{"compound": "PdPt3Si2Sn2Ti4", "space_group": "Cmm2, No. 35", "method": "DFT (PBEsol)", "calculated E_gap [eV]": 0.81}
{"compound": "C3Ge2Si4Sn", "space_group": "R3m, No. 160", "system": "(11-20) surface, d_slab = 5.3 Å", "method": "DFT (PBEsol)", "work function φ [eV]": 4.52}
{"compound": "beta-N4Si3", "system": "neutral point defect V_Si, simulation box of 28 atoms", "method": "DFT-LDA", "remark": "doubtful: the moment doesn't fit the electron count, so bands are partly filled on this k-mesh", "calculated largest spacing between adjacent energy levels near the Fermi level [eV]": 3.357, "calculated energy gap between occupied and unoccupied states [eV]": 0.000, "experiment": "undoped N4Si3 (amorphous): band gap 5.0 eV (298 K)"}
{"compound": "CoRu", "space_group": "P4/mmm, No. 123", "system": "(1 1 0) surface, d_slab = 10.8 Å", "method": "DFT (PBE)", "DOS near EF (about ±0.2 eV) [states/eV per atom]": 1.601, "spin polarization around the Fermi energy [%]": -2.07, "largest on-site spin moment [μB]": 1.030}
{"compound": "zinc-blende HgSe", "space_group": "F-43m, No. 216", "system": "(1 1 0) surface, d_slab = 4.4 Å", "method": "PBE+D3(BJ)", "remark": "doubtful: it includes the strain energy of another functional's geometry", "surface energy [J m⁻²]": 0.26}
{"compound": "Al2NP", "space_group": "R3m, No. 160", "system": "neutral point defect V_Al (4-fold site), simulation box of 28 atoms", "method": "DFT-LDA", "maximum host-atom displacement Δr_max [Å]": 0.732}
{"compound": "La3Al11", "space_group": "Immm", "system": "Hf substituting for La (site 1 of 2), 16.7% Hf", "method": "SCAN", "DOS near EF (about ±0.4 eV) [states/eV per atom]": 0.377}
{"compound": "HfSeSi", "space_group": "P4/nmm, No. 129", "system": "neutral point defect V_Se, simulation box of 24 atoms", "method": "DFT (PBE)", "mean outward relaxation of the nearest neighbours around the defect [Å]": 0.003, "maximum host-atom displacement Δr_max [Å]": 0.027}
{"compound": "GeN8Si3Sn2", "space_group": "Imm2, No. 44", "system": "neutral point defect F_i, 28-atom supercell, referenced to the pure elements", "method": "SevenNet-l3i5 (machine-learned potential)", "ΔEf [eV]": -1.19}
{"compound": "In5GaSe6", "space_group": "Cm", "method": "r²SCAN+D3(BJ)", "CBM effective mass [m₀]": 0.12}
{"compound": "Cd2SnO4", "space_group": "Pbam", "system": "neutral O interstitial, 28-atom cell, from the pure elements", "method": "DFT (PBE)", "remark": "doubtful: it includes the strain energy of another functional's geometry", "ΔEf [eV]": 2.12}
{"compound": "monoclinic NiP2", "space_group": "C2/c, No. 15", "system": "(0 0 1) surface, d_slab = 9.7 Å", "method": "HSE06 hybrid DFT", "work function φ [eV]": 5.11}
{"compound": "AlIrY", "space_group": "Imma, No. 74", "method": "WC", "E_form [eV atom⁻¹]": -0.86}
{"compound": "Al2GaP3", "space_group": "Imm2, No. 44", "system": "(0 1 0) surface, d_slab = 5.8 Å", "method": "HSE06@PBE", "calculated E_gap [eV]": 1.19}
{"compound": "WMo", "space_group": "Cmmm", "system": "(100) surface, 11.0 Å film", "method": "SevenNet-l3i5 (machine-learned potential)", "surface energy [J m⁻²]": 4.40}
{"compound": "CuAu-type BiNa", "method": "r2SCAN meta-GGA", "DOS near EF (about ±0.4 eV) [states/eV per atom]": 0.357}